According to r2SCAN, ordered Sn₀.₅Ge₀.₅ [Cm, no. 8] has a minimum distance from Sn to any other atom of 2.646 Å.